formula, space group, system, functional, remark, result
MgZnSe2, P-4m2, "interstitial K, an ordered alloy", DD-RSH-CAM, the carriers may be the host's own; a lower state may be missing; this method missed its lab check, ε(0/+1) − Ev 3.29 eV; Ec − ε(0/+1) 0.46 eV
As_Ga defect close to the pseudomorphic In0.5Ga0.5As-on-InP(001) interface, -, "distance from interface 1 into In0.5Ga0.5As = 5.2 Å, 4 bonds to As", DFT-HSE06, one site in one model, "total spin magnetisation in charge state 0 0.00 μB; nearest-neighbor distance of the As atom, to As, charge state 0 2.574 angstrom; partial charge of the arsenic atom from intrinsic atomic orbitals, charge state 0 0.21 e"